a-InGaZnO4 functionalized with OH at 6.9 groups/nm², surface O atom (bonded to Ga, and to W of the adsorbate; 0.6 Å below the adsorbate-free surface's top heavy atom) beside the adsorbed product of the step O-W(NtBu)2(NMe2)* + H2O → O-W(NtBu)2(OH)* + HNMe2 (earlier: W(NtBu)2(NMe2)2 binds at O-H and loses NMe2 as HNMe2), adsorption density 0.86 nm⁻²; r2SCAN+rVV10 (remark: one small patch, and a learned potential made the glass; the surface is metastable, as it has a lower form; the product may have lower forms); bond length O-Ga 1.85 Å; bond length O-W (to the adsorbate) 1.86 Å
clean (010) surface of β-Ga2O3, surface O atom (bonded to Ga, and to Si of the adsorbate; 1.2 Å above the adsorbate-free surface's top heavy atom) beside reacted Si2Cl6 (split into Cl4Si2 (on O) and 2 × Cl (on Ga)), adsorption density 0.73 nm⁻²; r2SCAN+rVV10 (remark: the surface is metastable, as it has a lower form; other products may be lower); bond length O-Ga 1.79 Å; bond length O-Si (to the adsorbate) 1.60 Å